Simulation summary

Si(100)-(2×1), with one H on each dimer atom, reaction Si-H* + Mn(EtCp)2 → Si-Mn(EtCp)* + EtCpH (ligand exchange on a hydrogen-ended surface), 1.18 nm² cell
functional: rev-vdW-DF2//r2SCAN+rVV10
remark: not checked against measurements; a higher saddle may lie on the way; a spin crossing wasn't calculated; its electronic state is in doubt; the path was followed in a higher electronic state; the saddle covers only a later part of the step; the saddle covers only part of the step
reverse barrier (from the adsorbed products): 0.49 eV

aluminum nitride, Si_Al–C_N pair, charge +1, spin 1/2, about Cs symmetry, nucleus: Al with 4 N at 1.88 to 1.93 Å, 4.81 Å from the atom with the most spin
functional: r2SCAN on HSE06 geometries
quadrupole coupling eQVzz/h of ²⁷Al: 4.36 MHz
net spin on the atom (in its Voronoi cell): 0.006 electrons

clean surface of Al2O3 in the amorphous phase, C atom (bonded to H and 2 C; C-C 1.39 Å) of intact adsorbed pyridine, coverage 0.90 per nm²
functional: r2SCAN ΔSCF on r2SCAN+rVV10 geometries
remark: not checked against measurements; one small patch, and a learned potential made the glass; a bond of the surface opens
initial-state part of the C 1s shift (relative to C bonded to H and 2 C in gaseous pyridine, 1.39 and 1.39 Å from its heavy neighbours): 2.26 eV

β-Si3N4(0001) termination carrying 6.0 NH2 + 6.0 NH per nm², adsorbed product of the step N-Zr(NEtMe)3* + NH3 → N-Zr(NH2)(NEtMe)2* + HNEtMe (earlier: Zr(NEtMe)4 binds at N-H and loses NEtMe as HNEtMe), coverage 0.67 per nm²
functional: r2SCAN on r2SCAN+rVV10 geometries
remark: the product may have lower forms
shift of the vacuum level by the adsorbate (relative to the adsorbate-free surface): 0.52 eV

fluorinated (10-10)-oriented wurtzite ZnO, fluorine areal density 11.9×10¹⁴ cm⁻², ligand transfer F* + SiF3Cl → Cl* + SiF4, which hands Cl to a top Zn atom (originally bonded to 4 F and 1 O), 1.34 nm² cell
functional: HSE06-D3(BJ)//r2SCAN+rVV10
remark: r2SCAN+rVV10 missed its lab check on barriers; a higher saddle may lie on the way; other bonds change too; the product has a lower form; the saddle covers only a later part of the step; the saddle may be that of another motion; the surface is metastable, as it has a lower form
overall barrier (largest rise from any state to a later one, desorption included): 0.80 eV

amorphous GaZnO_x (Ga/Zn = 5/1), O atom (bonded to 2 Ga and 1 Zn at 1.83 to 1.97 Å) (the lower in coupling of 2 such), defect-free, quenched sample 7
functional: LAK on r2SCAN geometries
remark: such values missed their lab check; a learned potential made the glass
quadrupole coupling C_Q of ¹⁷O: 5.07 MHz

slab model of the orthorhombic Pca21 ZrO2 (001) surface (free-standing, 6 cation layers), polar axis c, with 1 × (O²⁻ added on the positive face and O²⁻ taken off on the negative face) per 27 Å² cell, faces named by its polarization as cut
functional: r2SCAN+rVV10
remark: not checked against measurements; the film left that phase as it relaxed, and what it became depends on the search
mean bond length of O bound to 4 cations (at the polarization's positive face): 2.25 Å
mean Bader charge of O bound to 4 cations (at the polarization's positive face): -1.38 e

the third transition state in the aqueous cleavage of the W-O bond of WO2(OH)-OWO2OH (a cluster model of WO3) by HF2⁻, 1 further explicit water, etchant at 1 mol/L, a path on which the metal first binds the new group; at this point: W-O breaks
functional: B3LYP-D4/C-PCM
W-O distance (bond to the leaving group): 3.228 Å
magnitude of the imaginary frequency: 39 cm-1

Ge(100)-p(2×2) (clean, buckled dimers), surface Ge atom (bonded to 3 Ge, and to Si of the adsorbate; 0.5 Å below the adsorbate-free surface's top heavy atom; one of 2 alike) beside the adsorbed product of the step Si2Cl6 → SiCl3* + SiCl3* (SiCl3 = trichlorosilyl), coverage 0.78 per nm²
functional: r2SCAN ΔSCF on r2SCAN+rVV10 geometries
remark: its lab check passed, but had no case like this; a 3p hole stands in for the 3d one; the product may have lower forms
core-level Ge 3d5/2 binding energy (from the vacuum level of the adsorbate-free surface, calibrated to one measured line): 33.86 eV
core-level Ge 3d5/2 binding-energy shift (relative to the substrate's own line): 0.06 eV
initial-state part of the Ge 3d5/2 shift (relative to the substrate's own line): -0.05 eV
final-state (screening) part of the Ge 3d5/2 shift (relative to the substrate's own line): 0.11 eV

boron nitride (space group F-43m), H_i–Va_B pair, charge 0, spin 1, about C3v symmetry, nucleus: N with 3 B at 1.51 to 1.53 Å, with the most spin, mean of 3 alike
functional: r2SCAN on HSE06 geometries
remark: in a test radical the isotropic part was over 25% off the all-electron value
isotropic ¹⁴N hyperfine coupling a: 25.7 MHz
axial ¹⁴N hyperfine coupling b (A∥ = a + 2b): 13.5 MHz

2H-tungsten diselenide, Cl_Se–Cl_Se pair, 2H polytype, at the measured lattice, charge 0, D3h symmetry, atom: one of the defect's two Cl, with 3 W as neighbours
functional: DFT-r2SCAN
remark: the structure may be metastable in r2SCAN
on-site force constant (stiffest axis, with all other atoms held): 7.53 eV/Å²
on-site force constant (middle axis, with all other atoms held): 5.63 eV/Å²
on-site force constant (softest axis, with all other atoms held): 5.47 eV/Å²

defect-free single crystal of face-centered cubic Ag, pulled normal to (111) at 0 K with the lateral lattice held and no shear, in its smallest cell, which allows no slip, tension positive
functional: RPBE
normal stress (at 18% strain): 9.3 GPa
normal stress (at 19.5% strain): 9.3 GPa
normal stress (at 20.25% strain): 9.2 GPa
normal stress (at 21% strain): 9.2 GPa
normal stress (at 24% strain): 8.8 GPa
normal stress (at 27% strain): 8.0 GPa